Simulation summary

According to optB88-vdW on rev-vdW-DF2 geometries, an ordered monolayer of the silanetriol C7H10O3Si (O-H* + R-Si(OH)3 → O-Si(OH)2R* + H2O, R = benzyl) on α-cristobalite SiO2(101) with 4.9 single silanols per nm² (2.45 molecules per nm², 1 per cell) (remark: not checked against measurements; the silanes aren't cross-linked) has an energy change per molecule on reaction of the gas with the uncoated surface (negative if energy is released) of -1.35 eV. According to r²SCAN+rVV10 on rev-vdW-DF2 geometries, an ordered monolayer of the phosphonic acid C6H7O3P (R-PO(OH)2 → RPO3H* + ½ H2, R = phenyl) on clean TiN(100) (3.74 molecules per square nanometre, with 1 in the computational cell) (remark: not checked against measurements) has an energy change per molecule on reaction of the gas with the uncoated surface (negative if energy is released) of -3.73 eV and a substrate work function before coating of 2.79 eV. According to BEEF-vdW on rev-vdW-DF2 geometries, an ordered monolayer of the phosphonic acid C4H11O3P (R-PO(OH)2 → RPO3H* + ½ H2, R = butyl) on Cu(100) (clean surface) (4.51 molecules per square nanometre, with 2 in the computational cell) (remark: not checked against measurements) has an energy change per molecule on reaction of the gas with the uncoated surface (negative if energy is released) of -1.47 eV and a substrate work function before coating of 4.73 eV. At the r²SCAN+rVV10 on rev-vdW-DF2 geometries level, an ordered monolayer of the carboxylic acid C7H6O2 (R-COOH → RCOO* + ½ H2, R = phenyl) on W(110) (clean surface) (4.04 molecules per square nanometre, with 2 in the computational cell) (remark: not checked against measurements) shows an energy change per molecule on reaction of the gas with the uncoated surface (negative if energy is released) of -2.63 eV and a substrate work function before coating of 5.02 eV. According to BEEF-vdW on rev-vdW-DF2 geometries, an ordered monolayer of the thiol C8H18S (R-SH → RS* + H*, R = octyl, H* on a surface anion) on bare anatase TiO2(101) slab (2.58 molecules per square nanometre, with 1 in the computational cell) (remark: not checked against measurements; protons moved, so the layer isn't quite the equation's product) has an energy change per molecule on reaction of the gas with the uncoated surface (negative if energy is released) of -1.08 eV. At the rev-vdW-DF2 level, an ordered monolayer of the carboxylic acid C19H38O2 (R-COOH → RCOO* + ½ H2, R = octadecyl) on Mo(110) (clean surface) (4.09 molecules per square nanometre, with 2 in the computational cell) (remark: not checked against measurements; a carboxylate has bent over, and binds through its carbon too) shows an energy change per molecule on reaction of the gas with the uncoated surface (negative if energy is released) of -3.79 eV and a monolayer formation energy per unit area from the uncoated surface and the gas (negative if favourable) of -15.5 eV/nm². According to optB88-vdW on rev-vdW-DF2 geometries, an ordered monolayer of the sulfonic acid C12H26O3S (R-SO3H → RSO3* + ½ H2, R = dodecyl) on Co(0001) (clean surface) (4.76 molecules per square nanometre, with 1 in the computational cell) (remark: not checked against measurements) has an energy change per molecule on reaction of the gas with the uncoated surface (negative if energy is released) of -2.75 eV. At the optB88-vdW on rev-vdW-DF2 geometries level, an ordered monolayer of the alcohol C10H5F17O (R-OH → RO* + H*, R = 1H,1H,2H,2H-perfluorodecyl, H* on a surface anion) on clean alpha-Al2O3 (0001) (2.56 molecules per square nanometre, with 1 in the computational cell) (remark: not checked against measurements) shows an energy change per molecule on reaction of the gas with the uncoated surface (negative if energy is released) of -3.15 eV. At the rev-vdW-DF2 level, an ordered monolayer of the thiol C18H38S (R-SH → RS* + H*, R = octadecyl, H* on a surface anion) on bare AlN(10-10) (4.32 molecules per nm², 2 per cell) (remark: not checked against measurements) shows an energy change per molecule on reaction of the gas with the uncoated surface (negative if energy is released) of -4.40 eV and a monolayer formation energy per unit area from the uncoated surface and the gas (negative if favourable) of -19.0 eV/nm². At the BEEF-vdW on rev-vdW-DF2 geometries level, an ordered monolayer of the carboxylic acid C5H10O2 (R-COOH → RCOO* + ½ H2, R = butyl) on Ru(0001) (clean surface) (3.97 molecules per square nanometre, with 1 in the computational cell) (remark: not checked against measurements) shows an energy change per molecule on reaction of the gas with the uncoated surface (negative if energy is released) of -1.24 eV and a substrate work function before coating of 5.23 eV. At the r²SCAN+rVV10 on rev-vdW-DF2 geometries level, an ordered monolayer of the phosphonic acid C6H7O3P (R-PO(OH)2 → RPO3H* + H*, R = phenyl, H* on a surface anion) on bare m-HfO2(001) surface (2.53 molecules per square nanometre, with 2 in the computational cell) (remark: not checked against measurements; protons moved, so the layer isn't quite the equation's product; includes a rearrangement of the surface) shows an energy change per molecule on reaction of the gas with the uncoated surface (negative if energy is released) of -4.59 eV. According to r²SCAN+rVV10 on rev-vdW-DF2 geometries, an ordered monolayer of the alkyne C6H10 (Si-H* + R-C≡CH → Si-CH=CHR*, R = butyl) on dimerized Si(100)-(2×1) with each dimer atom's dangling bond saturated by one H (3.38 molecules per square nanometre, with 2 in the computational cell) (remark: not checked against measurements) has an energy change per molecule on reaction of the gas with the uncoated surface (negative if energy is released) of -2.39 eV. According to optB88-vdW on rev-vdW-DF2 geometries, an ordered monolayer of the sulfonic acid C18H38O3S (R-SO3H → RSO3* + H*, R = octadecyl, H* on a surface anion) on bare m-WO3(001) surface (3.69 molecules per square nanometre, with 2 in the computational cell) (remark: not checked against measurements) has an energy change per molecule on reaction of the gas with the uncoated surface (negative if energy is released) of -3.45 eV. At the rev-vdW-DF2 level, an ordered monolayer of the phosphonic acid C4H11O3P (R-PO(OH)2 → RPO3H* + ½ H2, R = butyl) on Ag(111) (clean surface) (3.47 molecules per square nanometre, with 1 in the computational cell) (remark: not checked against measurements) shows an energy change per molecule on reaction of the gas with the uncoated surface (negative if energy is released) of -1.33 eV, a monolayer formation energy per unit area from the uncoated surface and the gas (negative if favourable) of -4.6 eV/nm² and a substrate work function before coating of 4.81 eV. According to optB88-vdW on rev-vdW-DF2 geometries, an ordered monolayer of the phosphonic acid C7H9O3P (R-PO(OH)2 → RPO3H* + H*, R = benzyl, H* on a surface anion) on bare Cu2O(111) (3.23 molecules per nm², 1 per cell) (remark: not checked against measurements; a non-stoichiometric surface may be more stable; includes a rearrangement of the surface) has an energy change per molecule on reaction of the gas with the uncoated surface (negative if energy is released) of -2.85 eV. At the optB88-vdW on rev-vdW-DF2 geometries level, an ordered monolayer of the phosphonic acid C8H19O3P (R-PO(OH)2 → RPO3H* + H*, R = octyl, H* on a surface anion) on bare m-ZrO2(-111) surface (2.25 molecules per square nanometre, with 1 in the computational cell) (remark: not checked against measurements; protons moved, so the layer isn't quite the equation's product) shows an energy change per molecule on reaction of the gas with the uncoated surface (negative if energy is released) of -4.17 eV.